DFT results

Calculations on Tl3AsSeS2 in Cm with LDA yield a hole conductivity effective mass (directional harmonic mean) of 0.540 m₀, a Voigt–Reuss–Hill shear modulus of 11.27 GPa, an aggregate Young's modulus Y (VRH) of 30.21 GPa, an ω_max(Γ) of the simulation cell of 344.9 cm^-1, a Poisson's ratio (Voigt–Reuss–Hill average) of 0.340 and an isotropic aggregate VP of 2.452 km s⁻¹. With LDA+U, we obtain for Ta2Co2AlSb in I-42d, #122 a hole conductivity effective mass (directional harmonic mean) of 0.492 m₀. With GGA-PBEsol, we obtain for ZnMoN2 in P63/mmc, #194 (remark: doubtful: the gap is so narrow that the bands may be inverted) a hole conductivity effective mass (directional harmonic mean) of 0.800 m₀. Calculations on Pt3SeS5 in Cm, #8 with r2SCAN+D3(BJ) (remark: doubtful) yield a hole conductivity effective mass (directional harmonic mean) of 1.030 m₀. With LDA, we obtain for a sheet of Po2Bi2S in R-3m, #166 (1 layer thick) a hole conductivity effective mass (directional harmonic mean) of 0.307 m₀. With HSE06, we obtain for NaMg2AlS4 in I-42m, #121 (remark: doubtful) a hole conductivity effective mass (directional harmonic mean) of 1.808 m₀. Calculations on RbK3Na2Li2Te4 in Fmm2 with r²SCAN (remark: doubtful) yield a hole conductivity effective mass (directional harmonic mean) of 0.789 m₀. With GGA-PBEsol, we obtain for Sr6AsP2At3 in C2/m, #12 a hole conductivity effective mass (directional harmonic mean) of 0.519 m₀, a Voigt–Reuss–Hill shear modulus of 18.21 GPa, an aggregate Young's modulus Y (VRH) of 45.48 GPa, an ω_max(Γ) of the simulation cell of 236.8 cm^-1, a ΔE_mix vs. R-3m Sr2PAt and R-3m Sr2AsAt of 0.449 meV atom⁻¹ and a Poisson's ratio (Voigt–Reuss–Hill average) of 0.249. With r²SCAN, we obtain for Sn2Se3 in Pnma, #62 a hole conductivity effective mass (directional harmonic mean) of 0.616 m₀. With HSE06, we obtain for CaPbGeO4 in Fdd2, #43 a hole conductivity effective mass (directional harmonic mean) of 1.373 m₀ and an ω_max(Γ) of the simulation cell of 765.0 cm^-1. With r²SCAN, we obtain for Cu2C2N2SeS in Cm, #8 a hole conductivity effective mass (directional harmonic mean) of 0.681 m₀ and a ΔE_mix vs. P63mc CuCNS and P63mc CuCNSe of 1.793 meV atom⁻¹. With HSE06, we obtain for MgZnSe2 in Cmmm, #65 a hole conductivity effective mass (directional harmonic mean) of 0.653 m₀. With LDA, we obtain for MgAlGaSe2Te2 in C2, #5 a hole conductivity effective mass (directional harmonic mean) of 0.293 m₀ and a ΔE_mix vs. C2 MgGa2Se2Te2 and C2 MgAl2Se2Te2 of 1.980 meV atom⁻¹. With r2SCAN+rVV10, we obtain for a sheet of HfSeH2 in R-3m (3 layers) a hole conductivity effective mass (directional harmonic mean) of 0.461 m₀. With HSEsol, we obtain for Ga2Al3N5 in C2/m, #12 (remark: doubtful) a hole conductivity effective mass (directional harmonic mean) of 0.659 m₀. Calculations on Ge4Se3Te in P21/m with LDA yield a hole conductivity effective mass (directional harmonic mean) of 0.461 m₀.